Calculated properties

Within HSE06 ΔSCF on r2SCAN+rVV10 geometries, a Cl atom (in Cl4MoO; bonded to Mo; accepting an H bond from O; one of 4 alike) of reacted MoOCl4 (inserted into a surface Si-O bond) on dried amorphous SiO2, with strained, exposed Si and 1.4 free OH per nm² (coverage 0.69 per nm²) (remark: its lab check passed, but had no case like this; one small patch, and a learned potential made the glass; the surface is metastable, as it has a lower form; other products may be lower) is found to have a Cl 2p3/2 binding energy (referenced to the vacuum level of the adsorbate-free surface, calibrated to one measured line) of 204.68 eV.